Calculated properties

Q: What does r2SCAN meta-GGA give for chalcopyrite copper indium diselenide (temperature: 300)?
A: The share of the heat-carrying phonons' scattering that is by four-phonon collisions at 300 K by the Boltzmann equation in r2SCAN is 19.3 % and the free path beyond which half of the heat is carried at 300 K by the Boltzmann equation in r2SCAN is 296.8 nm.

Task: estimate the r2SCAN meta-GGA result for TiMoN₂ (titanium molybdenum nitride) [#194] (temperature: 300).
Answer: share of the heat-carrying phonons' scattering that is by four-phonon collisions at 300 K by the Boltzmann equation in r2SCAN 10.5 % and free path beyond which half of the heat is carried at 300 K by the Boltzmann equation in r2SCAN 12.9 nm

Q: What does r2SCAN meta-GGA give for BiInTe₂ (bismuth indium telluride) [#166] (temperature: 300)?
A: The share of the heat-carrying phonons' scattering that is by four-phonon collisions at 300 K by the Boltzmann equation in r2SCAN is 18.7 % and the free path beyond which half of the heat is carried at 300 K by the Boltzmann equation in r2SCAN is 5.8 nm.

Task: estimate the r2SCAN meta-GGA result for Si₂BP [#160] (temperature: 300, grain: 20).
Answer: share of the heat-carrying phonons' scattering that is by four-phonon collisions at 300 K by the Boltzmann equation in r2SCAN 4.7 % and free path beyond which half of the heat is carried at 300 K by the Boltzmann equation in r2SCAN 119.6 nm

Task: estimate the r²SCAN+rVV10 result for Hf₂GaC (hafnium gallium carbide) [#194] (temperature: 300).
Answer: share of the heat-carrying phonons' scattering that is by four-phonon collisions at 300 K by the Boltzmann equation in r2SCAN 7.1 % and free path beyond which half of the heat is carried at 300 K by the Boltzmann equation in r2SCAN 59.3 nm

Task: estimate the r2SCAN meta-GGA result for Tm5Pt2Te2 [Cmcm] (temperature: 300).
Answer: share of the heat-carrying phonons' scattering that is by four-phonon collisions at 300 K by the Boltzmann equation in r2SCAN 10.6 % and free path beyond which half of the heat is carried at 300 K by the Boltzmann equation in r2SCAN 8.0 nm

Task: estimate the r2SCAN meta-GGA result for Hf4PdC3 [P63/mmc] (temperature: 300).
Answer: share of the heat-carrying phonons' scattering that is by four-phonon collisions at 300 K by the Boltzmann equation in r2SCAN 8.6 % and free path beyond which half of the heat is carried at 300 K by the Boltzmann equation in r2SCAN 20.2 nm

Q: What does r²SCAN+rVV10 give for LiCrBr4 [P2/c] (temperature: 300)?
A: The share of the heat-carrying phonons' scattering that is by four-phonon collisions at 300 K by the Boltzmann equation in r2SCAN is 8.9 % and the free path beyond which half of the heat is carried at 300 K by the Boltzmann equation in r2SCAN is 22.4 nm.

Q: What does r2SCAN meta-GGA give for LaMnSbO₆ [#163] (temperature: 300)?
A: The share of the heat-carrying phonons' scattering that is by four-phonon collisions at 300 K by the Boltzmann equation in r2SCAN is 4.9 % and the free path beyond which half of the heat is carried at 300 K by the Boltzmann equation in r2SCAN is 21.8 nm.

Task: estimate the r²SCAN+rVV10 result for Ge₂Te₃ [#15] (temperature: 300).
Answer: share of the heat-carrying phonons' scattering that is by four-phonon collisions at 300 K by the Boltzmann equation in r2SCAN 17.3 % and free path beyond which half of the heat is carried at 300 K by the Boltzmann equation in r2SCAN 22.4 nm

Q: What does r2SCAN meta-GGA give for cubic hafnium(IV) nitride [#220]?
A: The share of the heat-carrying phonons' scattering that is by four-phonon collisions at 300 K by the Boltzmann equation in r2SCAN is 4.8 %.

Q: What does r2SCAN meta-GGA give for Ba₃CoO₅ (barium cobalt oxide) [#130] (temperature: 300, grain: 50)?
A: The share of the heat-carrying phonons' scattering that is by four-phonon collisions at 300 K by the Boltzmann equation in r2SCAN is 18.8 %, the free path beyond which half of the heat is carried at 300 K by the Boltzmann equation in r2SCAN is 8.7 nm and the share of the lattice thermal conductivity in r2SCAN at 300 K that is left in grains of 50 nm is 86 %.